- bond cleavage in HCOOH* yielding CHOH* and O* on the (211) facet of Rh after preadsorption of 1.7 C5H4Et per nm², 1.78 nm² cell: harmonic transition-state theory on rev-vdW-DF2 (remark: this method missed its lab check on clean surfaces' barriers) log10 k_fwd (s⁻¹) at 200 °C 3.1, log10 k_fwd (s⁻¹) at 300 °C 4.6, log10 k_fwd (s⁻¹) at 400 °C 5.7, log10 of the reverse rate constant in s⁻¹ at 300 °C, per site at unit coverages 1.8
- the reaction RuF5* → RuF4* + F* on Al-terminated RuAl(100) precovered with 2.8 CH3CH(CH2)CH3 per nm², 1.07 nm² cell: harmonic transition-state theory on rev-vdW-DF2 (remark: this method missed its lab check on clean surfaces' barriers; it may split as it lands; may be too fast, as any rise to the separated fragments isn't counted) log10 k_fwd (s⁻¹) at 200 °C 6.3, log10 k_fwd (s⁻¹) at 300 °C 7.6, log10 k_fwd (s⁻¹) at 400 °C 8.5
- surface reaction MoO2F2(ads) + Al(ads) → MoO2F(ads) + AlF(ads) on Mo(110) bearing 14.3 preadsorbed Al per nm², 1.12 nm² cell: harmonic transition-state theory on optB88-vdW//rev-vdW-DF2 (remark: the same calculation in rev-vdW-DF2 missed its lab check on clean surfaces' barriers; an adsorbed state may be short-lived; it may split as it lands; the path may rise further; only an estimate, as no saddle converged; may be too fast, as any rise to the separated fragments isn't counted; further bonds break past the saddle) log₁₀(k1/s⁻¹), forward step, per site with θ = 1 for each adsorbed reactant, T = 200 °C 4.4, log₁₀(k1/s⁻¹), forward step, per site with θ = 1 for each adsorbed reactant, T = 300 °C 6.0, log₁₀(k1/s⁻¹), forward step, per site with θ = 1 for each adsorbed reactant, T = 400 °C 7.1
- conversion of adsorbed IrF2 and adsorbed hydrogen into adsorbed IrF and adsorbed HF on Ir(100): harmonic transition-state theory on RPBE//rev-vdW-DF2 log₁₀(k1/s⁻¹), forward step, per site with θ = 1 for each adsorbed reactant, T = 200 °C 7.3, log₁₀(k1/s⁻¹), forward step, per site with θ = 1 for each adsorbed reactant, T = 300 °C 8.3, log₁₀(k1/s⁻¹), forward step, per site with θ = 1 for each adsorbed reactant, T = 400 °C 9.0, log10 of the reverse rate constant in s⁻¹ at 300 °C, per site at unit coverages 3.2
- reaction SiH2I2* → SiH2I* + I* on Si-terminated tetragonal MoSi2(112) precovered with 3.6 (Cp) per nm², 1.65 nm² cell: harmonic transition-state theory on optB88-vdW//rev-vdW-DF2 (remark: the same calculation in rev-vdW-DF2 missed its lab check on clean surfaces' barriers; the layer rearranges into a higher form than its reference, and a lower one may exist; the search may have missed a lower arrangement of the layer) log10 k_fwd (s⁻¹) at 200 °C 0.5, log10 k_fwd (s⁻¹) at 300 °C 2.6, log10 k_fwd (s⁻¹) at 400 °C 4.0, log10 of the reverse rate constant in s⁻¹ at 300 °C, per site at unit coverages 3.5, log₁₀ of the reaction probability per gas-surface collision at 300 °C, without blocking by the layer -9.6
- reaction AlH(hfac)* → AlH* + hfac* on Al/Cu-terminated θ-CuAl2(101), hfac: hexafluoroacetylacetonate: harmonic transition-state theory on optB88-vdW//rev-vdW-DF2 (remark: the same calculation in rev-vdW-DF2 missed its lab check on barriers; the saddle has no imaginary mode on a rigid slab) log10 k_fwd (s⁻¹) at 200 °C -2.2, log10 k_fwd (s⁻¹) at 300 °C 0.6, log10 k_fwd (s⁻¹) at 400 °C 2.5
- Hf(N(CH3)2)(NH2)* → Hf(NH2)* + N(CH3)2* on HfN(100) (mixed Hf/N termination): harmonic transition-state theory on optB88-vdW//rev-vdW-DF2 (remark: the same calculation in rev-vdW-DF2 missed its lab check on barriers) log10 k_fwd (s⁻¹) at 200 °C -4.8, log10 k_fwd (s⁻¹) at 300 °C -1.7, log10 k_fwd (s⁻¹) at 400 °C 0.5, log10 of the reverse rate constant in s⁻¹ at 300 °C, per site at unit coverages 7.5
- the reaction Al(CH3O)(CH3)* → Al(CH3O)* + CH3* on Al-terminated D023-ZrAl3(110): harmonic transition-state theory on RPBE//rev-vdW-DF2 log10 k_fwd (s⁻¹) at 200 °C 4.1, log10 k_fwd (s⁻¹) at 300 °C 5.7, log10 k_fwd (s⁻¹) at 400 °C 6.8, log10 of the reverse rate constant in s⁻¹ at 300 °C, per site at unit coverages 12.4
- reaction Co(tmeda)Cl2* → CoCl2* + tmeda* on Co/Si-terminated CoSi(100) precovered with 14.1 Si per nm², 1.56 nm² cell, tmeda: tetramethylethylenediamine: harmonic transition-state theory on optB88-vdW//rev-vdW-DF2 (remark: the same calculation in rev-vdW-DF2 missed its lab check on clean surfaces' barriers; the surface itself rearranges; an adsorbed state may be short-lived; a lower path, on which other bonds change too, may exist; only an estimate, as no saddle converged; may be too fast, as any rise to the separated fragments isn't counted; further bonds break past the saddle) log10 k_fwd (s⁻¹) at 200 °C 7.5, log10 k_fwd (s⁻¹) at 300 °C 8.6, log10 k_fwd (s⁻¹) at 400 °C 9.4
- SiH2I2* → SiH2I* + I* on the Si-terminated Mo5Si3(110) surface: harmonic transition-state theory on r2SCAN+rVV10//rev-vdW-DF2 (remark: the same calculation in rev-vdW-DF2 missed its lab check on barriers; the barrier may be too low, as DFT didn't follow the whole path; it probably has a faster way to split) log10 k_fwd (s⁻¹) at 200 °C 8.2, log10 k_fwd (s⁻¹) at 300 °C 9.0, log10 k_fwd (s⁻¹) at 400 °C 9.6, log10 of the reverse rate constant in s⁻¹ at 300 °C, per site at unit coverages 0.6, log10 of the reactive sticking coefficient at 300 °C 0.0
- the reaction Ru(chd)(CO)3* → Ru(CO)3* + chd* on Ru(0001) precovered with 7.5 CO per nm², 1.59 nm² cell, chd: 1,3-cyclohexadiene: harmonic transition-state theory on rev-vdW-DF2 (remark: this method missed its lab check on clean surfaces' barriers; the barrier may be too high, as the path starts above the reactants' lowest state; the path may rise further; only an estimate, as no saddle converged; may be too fast, as any rise to the separated fragments isn't counted) log10 k_fwd (s⁻¹) at 200 °C -13.8, log10 k_fwd (s⁻¹) at 300 °C -9.0, log10 k_fwd (s⁻¹) at 400 °C -5.6, log₁₀ of the reaction probability per gas-surface collision at 300 °C, without blocking by the layer -0.9
- the reaction Ni(PF3)4* → Ni(PF3)3* + PF3* on Al/Ni-terminated NiAl(110) precovered with 7.3 CH3 per nm², 1.64 nm² cell: harmonic transition-state theory on optB88-vdW//rev-vdW-DF2 (remark: the same calculation in rev-vdW-DF2 missed its lab check on clean surfaces' barriers; may be too fast, as any rise to the separated fragments isn't counted) log10 k_fwd (s⁻¹) at 200 °C 1.0, log10 k_fwd (s⁻¹) at 300 °C 3.3, log10 k_fwd (s⁻¹) at 400 °C 4.9, log₁₀ of the reaction probability per gas-surface collision at 300 °C, without blocking by the layer -8.1
- the reaction Sc(N(CH3)2)3* → Sc(N(CH3)2)2* + N(CH3)2* on Sc/Si-terminated ScSi(010) (axes c < a < b): harmonic transition-state theory on rev-vdW-DF2 (remark: this method missed its lab check on barriers) log10 k_fwd (s⁻¹) at 200 °C 3.4, log10 k_fwd (s⁻¹) at 300 °C 5.1, log10 k_fwd (s⁻¹) at 400 °C 6.3, log10 of the reverse rate constant in s⁻¹ at 300 °C, per site at unit coverages 11.7, log10 of the reactive sticking coefficient at 300 °C 0.0
- Co(TMEDA)Cl2* + SiCl3* → Co(TMEDA)Cl* + SiCl4* on Co/Si-terminated CoSi2(110), tmeda: tetramethylethylenediamine: harmonic transition-state theory on r2SCAN+rVV10//rev-vdW-DF2 (remark: the same calculation in rev-vdW-DF2 missed its lab check on barriers; a lower minimum lies just before the saddle; only an estimate, as no saddle converged; further bonds break past the saddle) log₁₀(k1/s⁻¹), forward step, per site with θ = 1 for each adsorbed reactant, T = 200 °C 9.0, log₁₀(k1/s⁻¹), forward step, per site with θ = 1 for each adsorbed reactant, T = 300 °C 9.8, log₁₀(k1/s⁻¹), forward step, per site with θ = 1 for each adsorbed reactant, T = 400 °C 10.4
- step Al(CH3)(ad) + H(ad) → Al(ad) + CH4(ad) on the Al termination of Ni2Al3(10-11): harmonic transition-state theory on RPBE//rev-vdW-DF2 log₁₀(k1/s⁻¹), forward step, per site with θ = 1 for each adsorbed reactant, T = 200 °C -6.2, log₁₀(k1/s⁻¹), forward step, per site with θ = 1 for each adsorbed reactant, T = 300 °C -2.8, log₁₀(k1/s⁻¹), forward step, per site with θ = 1 for each adsorbed reactant, T = 400 °C -0.4, log10 of the reverse rate constant in s⁻¹ at 300 °C, per site at unit coverages -2.1
- Si3H8* → SiH3SiHSiH3* + H* on Si-terminated NiSi2(111) with 15.6 Si/nm² preadsorbed, 1.15 nm² cell: harmonic transition-state theory on r2SCAN+rVV10//rev-vdW-DF2 (remark: the same calculation in rev-vdW-DF2 missed its lab check on clean surfaces' barriers) log10 k_fwd (s⁻¹) at 200 °C 6.2, log10 k_fwd (s⁻¹) at 300 °C 7.3, log10 k_fwd (s⁻¹) at 400 °C 8.2, log10 of the reactive sticking coefficient at 300 °C -5.5